With LDA, we obtain for SnSiO4 in I-4m2 a hole mass (harmonic mean over directions) of 2.755 m_e, a shear modulus (Hill average) of 71.81 GPa, a Young's modulus (Hill average) of 192.3 GPa, an elastic constant C11 of 312.9 GPa and an elastic constant C12 of 126.4 GPa.
Calculations on Hf5SiN8 in R-3m with LDA (remark: doubtful) yield a hole mass (harmonic mean over directions) of 0.607 m_e.
With LDA, we obtain for scandium orthotantalate in P-4m2 a hole mass (harmonic mean over directions) of 1.178 m_e.
Calculations on Ga7P6As in R3m (+4.5% shear deformation between [0001] and [1-100]) with GGA-PBE yield a hole mass (harmonic mean over directions) of 0.210 m_e, an energy relative to the unstrained cell of 6.109 meV/atom and a shear stress of 2.068 GPa.
With GGA-PBE, we obtain for germanium oxide in C2/c (remark: doubtful) a hole mass (harmonic mean over directions) of 6.432 m_e.
Calculations on In2S3 in I41/amd (-0.5% biaxial strain in the (001) plane) with LDA yield a hole mass (harmonic mean over directions) of 1.179 m_e, an energy relative to the unstrained cell of 0.249 meV/atom and a mean in-plane stress, positive in tension of -0.314 GPa.
Calculations on PbBi2SnO6 in R3 (under biaxial strain of +2% in the (10-10) plane) with RPBE yield a hole mass (harmonic mean over directions) of 1.374 m_e.
Calculations on Zn4SiGe3N8 in P1 (-2.4% uniaxial strain along [010]) with GGA-PBE yield a hole mass (harmonic mean over directions) of 1.215 m_e, an energy relative to the unstrained cell of 4.025 meV/atom and a uniaxial stress, positive in tension of -4.404 GPa.
Calculations on K2GaBO4 in F-43m with MS2 (remark: doubtful) yield a hole mass (harmonic mean over directions) of 2.135 m_e.
With vdW-DF-cx, we obtain for PbSc2B2O7 in R32 (remark: doubtful) a hole mass (harmonic mean over directions) of 7.569 m_e.
Calculations on HfGe2TiO8 in C2/m (under biaxial strain of -2% in the (010) plane) with GLLB-SC yield a hole mass (harmonic mean over directions) of 1.961 m_e.
With WC, we obtain for alpha-GeTe in R3m a hole mass (harmonic mean over directions) of 0.140 m_e. As measured, GeTe (R3m) has a hole mass of 0.3 m_e (2e+20 carriers per cm³, density-of-states).
With GGA-PBE, we obtain for BaSrTi2O6 in P4mm (remark: doubtful) a hole mass (harmonic mean over directions) of 1.284 m_e.
With LAK, we obtain for Zn2SSe in P3m1 (under biaxial strain of +1.6% in the (0001) plane) a hole mass (harmonic mean over directions) of 0.451 m_e.
With PW91, we obtain for Ruddlesden-Popper Sr2TiO4 in I4/mmm (-2% biaxial strain in the (110) plane) (remark: doubtful) a hole mass (harmonic mean over directions) of 1.496 m_e.
With GGA-PBEsol, we obtain for β-tridymite silicon dioxide (+3% shear deformation between [1-100] and [11-20]) (remark: doubtful) a hole mass (harmonic mean over directions) of 1.539 m_e.
Calculations on InLi7O4 in C2/m with revPBE yield a hole mass (harmonic mean over directions) of 3.147 m_e.
With optB88-vdW, we obtain for an ultrathin sheet of Pb3Ge5S3Se5 (keeping the Sn3Ge5S3Se5 lattice) a hole mass (harmonic mean over directions) of 0.319 m_e.
Calculations on lutetium orthotantalate in P-4m2 with LDA yield a hole mass (harmonic mean over directions) of 1.275 m_e.
With GGA-PBE, we obtain for Li3LaPSb in P3m1 a hole mass (harmonic mean over directions) of 0.303 m_e, a shear modulus (Hill average) of 33.06 GPa, a Young's modulus (Hill average) of 80.45 GPa, an elastic constant C11 of 100.7 GPa and an elastic constant C12 of 19.22 GPa.
Calculations on delafossite ScCuO2 in R-3m (+1.5% shear strain between [11-20] and [1-100]) with PBE+U (remark: doubtful) yield a hole mass (harmonic mean over directions) of 1.066 m_e.
With r²SCAN, we obtain for BaMgTe2O7 in Ama2 (ε_[100] = +3%, uniaxial) (remark: doubtful) a hole mass (harmonic mean over directions) of 2.124 m_e.
Calculations on B2NP in Cm (under biaxial strain of -0.75% in the (001) plane) with GFN1-xTB (tight binding) yield a hole mass (harmonic mean over directions) of 0.481 m_e, an energy relative to the unstrained cell of 1.606 meV/atom and a mean in-plane stress, positive in tension of -3.924 GPa.
Calculations on ScGaO3 in R3c with GGA-PBEsol (remark: doubtful) yield a hole mass (harmonic mean over directions) of 1.914 m_e.
With GGA-PBE, we obtain for SnGeO4 in P2/c (under biaxial strain of +1% in the (001) plane) (remark: doubtful) a hole mass (harmonic mean over directions) of 3.958 m_e.
With GGA-PBE, we obtain for Pb5Zr3Ti2O15 in R3m (+2.4% biaxial strain in the (0001) plane) (remark: doubtful) a hole mass (harmonic mean over directions) of 0.883 m_e.
With TPSS, we obtain for antifluorite diberyllium carbide (ε_[111] = -0.75%, uniaxial) a hole mass (harmonic mean over directions) of 0.314 m_e.
With GLLB-SC, we obtain for HfZrCl8 in P2 (under biaxial strain of +0.75% in the (001) plane) (remark: doubtful) a hole mass (harmonic mean over directions) of 2.046 m_e.
With LDA, we obtain for Mg2ZnO3 in P-3m1 (+2.4% biaxial strain in the (0001) plane) (remark: doubtful) a hole mass (harmonic mean over directions) of 1.103 m_e.
With GGA-PBE, we obtain for Pb2HfTiO6 in R3m a hole mass (harmonic mean over directions) of 0.702 m_e and an energy relative to the P4/mmm structure of -31.89 meV/atom.
With LDA, we obtain for SnGe3Si2N8 in Pm (under biaxial strain of +1.5% in the (001) plane) a hole mass (harmonic mean over directions) of 1.613 m_e, an energy relative to the unstrained cell of 4.626 meV/atom and a mean in-plane stress, positive in tension of 4.071 GPa.
Calculations on GaAl3N4 in P3m1 ((0001) in-plane biaxial strain of +3%, no out-of-plane cell relaxation) with PW91 yield a hole mass (harmonic mean over directions) of 0.644 m_e, an energy relative to the unstrained cell of 27.05 meV/atom and a mean in-plane stress, positive in tension of 12.29 GPa.